| crystal | symmetry | theory | result |
|---|---|---|---|
| Zr3Co2RhGa3 | P-62m, hexagonal | r²SCAN | mean spins by Hirshfeld partitioning (Co) 0.97 μB |
| Sc2CoCu | P4/mmm, tetragonal | r²SCAN | mean spins by Hirshfeld partitioning (Co) 1.29 μB |
| Ti3Ta2Co2 | C2/m | r²SCAN | mean spins by Hirshfeld partitioning (Co) 0.53 μB |
| La12Co6Te | Im-3, cubic | r²SCAN | mean spins by Hirshfeld partitioning (Co) 0.77 μB |
| La12Co6Au | Im-3, cubic | r²SCAN | mean spins by Hirshfeld partitioning (Co) 0.80 μB |
| Rb3Cu2PdCl9 | P-3m1, trigonal | r²SCAN | mean spins by Hirshfeld partitioning (Pd) 0.45 μB |
| Ti3Mn2Cu | P4/mmm, tetragonal | r²SCAN | mean spins by Hirshfeld partitioning (Mn) 2.43 μB |
| Ti2MoFe | P4/mmm | r²SCAN | mean spins by Hirshfeld partitioning (Fe) 1.96 μB |
| Zr3CoCu2 | Cmmm, orthorhombic | r²SCAN | mean spins by Hirshfeld partitioning (Co) 1.43 μB |
| Sc2HfFe | Cmcm, orthorhombic | r²SCAN | mean spins by Hirshfeld partitioning (Fe) 1.67 μB |
| Nb6FeAl | Pm-3, cubic | r²SCAN | mean spins by Hirshfeld partitioning (Fe) 2.32 μB |
| Ta6MnIn | Pm-3, cubic | r²SCAN | mean spins by Hirshfeld partitioning (Mn) 3.03 μB |